With vdW-DF2, we obtain for trigonal SnHf2SSe5 in P3m1 an elastic stiffness coefficient c13 of 8.44 GPa, an elastic stiffness coefficient c33 of 27.16 GPa, an elastic stiffness coefficient c44 of 5.30 GPa and a ν_H of 0.258.